{"formula": "amorphous HfO2 with 6.7 OH per nm², then with OH replaced by Cl at 3.3 per nm²", "case": "recoil ejection of HfCl from the surface, Hf at z_top − 3.39 Å (z_top = highest atom), HfCl kicked as one unit along the outward normal with its shared ligands, bonded to the surface via 5 Hf-O, 1 Hf-Cl and 1 Cl-Hf, A = 1.19 nm², T = 0 K, 14.33 eV recoil, single trajectory", "xc": "r²SCAN molecular dynamics", "remark": "may be off, as the trajectory didn't conserve energy well; a learned potential made the glass", "polar ejection angle θ of HfCl2(OH)2 at the moment of escape [deg]": 38, "E∥ of HfCl2(OH)2 as it clears the surface [eV]": 0.33, "internal (rotational + vibrational) kinetic energy of the ejected HfCl2(OH)2 as it comes clear [eV]": 2.51, "slab KE as the HfCl2(OH)2 fragment clears the surface [eV]": 2.48, "largest substrate-atom displacement u_max at the instant the emitted HfCl2(OH)2 gets clear [angstrom]": 1.35}